| crystal | case | method | result |
|---|---|---|---|
| gaseous AlMe3(CO)⁺ | doublet, cation of: carbonyltrimethylaluminium | ωB97X-D3(BJ) | shortest distance from the central aluminum atom to a ligand carbon atom 1.924 Å; longest Al–C distance from the central atom to a ligand 2.305 Å; θ_min(C–Al–C) 95 degrees; largest carbon–aluminum–carbon bond angle 144 degrees |
| gaseous Al(EtCp)I2 | - | PBE0-D3(BJ) | shortest Al-C distance from center to ligand 2.200 Å; r_max(Al–C) between the central atom and its ligands 2.239 Å; d(Al-I), central atom to ligand 2.517 Å; Knizia IAO charge on the central Al atom 0.76 e; Bader atomic charge at the Al centre 2.27 e |
| gaseous AlMe3(thf)⁺ | doublet, cation of: trimethyl(tetrahydrofuran)aluminium | ωB97X-D3(BJ) | shortest distance from the central aluminum atom to a ligand carbon atom 1.933 Å; longest Al–C distance from the central atom to a ligand 2.354 Å; R_Al–O 1.861 Å; θ_min(C–Al–C) 99 degrees; largest carbon–aluminum–carbon bond angle 136 degrees; θ_min(C–Al–O) 98 degrees |
| gaseous AlMe2(OAc)⁺ | doublet, cation of: (acetato)dimethylaluminium | ωB97X-D3(BJ) | shortest distance from the central aluminum atom to a ligand carbon atom 1.925 Å; longest Al–C distance from the central atom to a ligand 2.210 Å; distance from the aluminum centre to a ligand oxygen atom 1.841 Å; C–Al–C angle 101 degrees; θ_min(C–Al–O) 106 degrees; widest C–Al–O angle 134 degrees |
| gaseous AlCpMe2 | - | PBE0-D3(BJ) | shortest Al-C bond length (center to ligand) 1.966 Å; largest Al-C separation between central Al and a ligand C 2.357 Å; IAO net atomic charge on the central aluminum atom 1.17 e; Bader partial charge on the Al centre 2.33 e |
| gaseous AlEt3⁺ | doublet, cation of: triethylaluminium | ωB97X-D3(BJ) | shortest distance from the central aluminum atom to a ligand carbon atom 1.931 Å; longest Al–C distance from the central atom to a ligand 2.213 Å; θ_min(C–Al–C) 106 degrees; largest carbon–aluminum–carbon bond angle 145 degrees |